First-principles data

Mn₂VPN₄ (P2₁) by DFT (r2SCAN) (remark: the magnetic order is undecided) => largest atomic magnetic moment 3.74 μB, saturation magnetisation μ_0M_s 0.00 T, energy of the lowest non-ferromagnetic order relative to the ferromagnetic state -86 meV per magnetic atom
NaMn₂O₄ (Pm) by r2SCAN+U => largest atomic magnetic moment 3.16 μB, saturation magnetisation μ_0M_s 0.00 T, energy of the lowest non-ferromagnetic order relative to the ferromagnetic state -14 meV per magnetic atom